Calculated properties

ωB97M-V//r2SCAN+rVV10 predicts that CoCp2 adsorbed on bare InP(110) (coverage 0.68 per nm², intact) (remark: the same calculation in r2SCAN+rVV10 missed its lab check) has an adsorption energy (negative if bound) of -0.98 eV.
hybrid DFT (HSE06) gives interstitial hydrogen in amorphous indium tin oxide (In:Sn = 1:1) (averaged across sites, EF at the CBM, relative to half the H2 energy) (remark: a learned potential made the glass; not checked against measurements; some of its traps are shallow in r2SCAN, and may ionise in a larger cell) a formation energy (charge -1) of 0.58 eV.
ωB97X-D3(BJ) predicts that the gas-phase abstraction Rh(MeCp)(chd) + NH2 → Rh(cyclo[CH2CHCHCHCHCH])(MeCp) + NH3 (chd: 1,3-cyclohexadiene) has an activation entropy at 298 K and 1 bar (from separated reactants, doublet path) of -143.9 J/(mol K) and a zero-point contribution to the activation enthalpy (from separated reactants, doublet path) of 1.7 kJ/mol.
hybrid DFT (HSE06) gives the lanthanum-vacancy pair (LaAl–VO) in corundum (aluminum oxide) (total magnetic moment 0 μB for q = 0 and 1 μB for q = -1) (remark: such barriers missed their lab check, and real ones can be far lower) a classical capture barrier from the configuration-coordinate curves (electron capture at charge 0) of 0.00 eV and a Marcus capture barrier (electron capture at charge 0) of 0.00 eV.
LAK on r2SCAN geometries predicts that an O atom (bonded to 2 In and 2 Ga; 3.54 Å from the defect) at interstitial H (charge +1; as a hydroxyl; nearest metals Zn at 2.4 Å, Zn at 2.5 Å, In at 2.5 Å, Ga at 2.7 Å and In at 2.7 Å) in amorphous multicomponent oxide with In, Ga and Zn cations in a mole ratio of 2:1:3 (remark: such values missed their lab check; a learned potential made the glass; includes a lasting rearrangement of the glass) has a quadrupole coupling C_Q of ¹⁷O of 2.73 MHz.
harmonic transition-state theory on rev-vdW-DF2 gives Co(CH2CHCH2)(CO)3* → Co(CH2CHCH)(CO)3* + H* on Co-precovered Co/Si-terminated CoSi(100) (20.5 Co/nm²) (supercell area of 1.56 nm²) (remark: this method missed its lab check on clean surfaces' barriers; an adsorbed state may be short-lived; it may split as it lands; DFT didn't follow the whole path; may be too fast, as any rise to the separated fragments isn't counted) a log10 of the forward rate constant in s⁻¹ (200 °C) of 4.9, a log10 of the forward rate constant in s⁻¹ (300 °C) of 6.4 and a log10 of the forward rate constant in s⁻¹ (400 °C) of 7.4.
HSE06 at r2SCAN's lattice gives the silicon-silicon pair (SiHf–SiHf) in monoclinic hafnia in P21/c, #14 (C1 geometry, q = +1) a mean distance from Si to 3 O neighbours (for the defect's Si with the shorter distance to its nearest O, 96-site cell, one k-point) of 1.655 Å and a mean distance from Si to 4 O neighbours (for the defect's Si with the longer distance to its nearest O, 96-site cell, one k-point) of 1.738 Å.
rev-vdW-DF2 predicts that bond scission in adsorbed CH3N(CH3)CHC(CH2)O yielding CH3N(CH2)CHC(CH2)O* + H* on the Ni/Si termination of NiSi(010) (Miller indices for b < a < c) (remark: not checked against measurements) has a reaction energy (each species adsorbed separately) of -0.36 eV.
rev-vdW-DF2 gives the bond-breaking step CH3CH2OH* → CH2CH2OH* + H* on chlorine-precovered molybdenum (110), 8.9 Cl nm⁻² (supercell area of 1.12 nm²) (remark: this method missed its lab check on clean surfaces' barriers; the layer rearranges into a higher form than its reference, and a lower one may exist; it binds differently on the clean surface) an energy of the transition state less that on the clean surface, both relative to the gas of 1.79 eV.
r2SCAN+rVV10//rev-vdW-DF2 gives the reaction Ru(CH2CHCHCH2)(PhEt)* → Ru(CH2CHCHCH2)* + PhEt* on Ru(0001) precovered with 7.5 H per nm² (1.59 nm² cell, PhEt: ethylbenzene) (remark: the same calculation in rev-vdW-DF2 missed its lab check on clean surfaces' barriers) an energy of the transition state relative to the gas-phase reactant of -3.64 eV and an energy of the transition state less that on the clean surface, both relative to the gas of 0.17 eV.
ωB97M-V/SMD//B3LYP-D4 predicts that the intermediate in the aqueous oxidation of the Ge-Si bond of GeH(SiH3)2-SiH3 (a cluster model of SiGe) by H2O2 with NH3 (3 further explicit waters, etchant at 1 mol/L, its parts already together, multistep oxidation; at this point: with the bond whole) has a Ge-Si Wiberg bond order (bond to the leaving group) of 0.94, an intrinsic atomic orbital charge on the central Ge of -0.14 e and an intrinsic atomic orbital charge on the leaving Si of 0.56 e.
PW6B95-D3(BJ)//ωB97X-D3(BJ) predicts that the oxidative addition reaction Ru(CH2CHCH2)2 + SiH2Cl2 → Ru(CH2CHCH2)2(SiH2Cl)Cl in the gas phase (remark: the same calculation in ωB97M-V missed its lab check on transition metals' reaction enthalpies; a species has a lower, rearranged form) has a reaction enthalpy at 298 K of -116.5 kJ/mol.
CCSD(T)//PBE0-D3(BJ) gives the gas-phase reaction SnCl3(O2CH) → SnCl3 + O2CH (remark: not checked against measurements; a large T1 diagnostic; the program warned about an electronic state) a bond dissociation enthalpy at 298 K of 361.8 kJ/mol.
r2SCAN+rVV10 on rev-vdW-DF2 geometries predicts that an ordered monolayer of the phosphonic acid C11H26NO3P (R-PO(OH)2 → RPO3H* + ½ H2, R = 11-aminoundecyl) on bare Al(111) (4.84 molecules per nm², 1 per cell) (remark: not checked against measurements) has a work function of the uncoated surface of 4.21 eV.
HSE06 on r2SCAN geometries predicts that a Ga atom (neighbours O at 1.84, 1.86 and 1.92 Å; H at 1.57 Å; nearest metal Ga at 3.25 Å; 1.57 Å from the defect) at an O vacancy holding one H (charge 0; as H on metal; the missing O was bonded to 3 In and 1 Ga; nearest metals Ga at 2.1 Å, In at 2.5 Å, In at 2.7 Å, In at 3.2 Å and In at 3.2 Å) in indium gallium oxide (amorphous, 1 In per 1 Ga) (remark: a learned potential made the glass; this form is never the stable one in HSE06) has a net s spin on the atom (in its PAW sphere) of 0.005 electrons, a net p spin on the atom (in its PAW sphere) of 0.008 electrons and a net d spin on the atom (in its PAW sphere) of 0.001 electrons.
DFT (r2SCAN) gives N on O's site next to Si on Al's site in rhombohedral LaAlO3 in R-3c (in its lowest form at each charge) (remark: rough, as the host's stress is far from linear; not checked against measurements) a relaxation volume (charge +1, Fermi level at the valence band top) of -2.3 Å³ and a relaxation volume (charge +1, Fermi level at the conduction band bottom) of -3.3 Å³.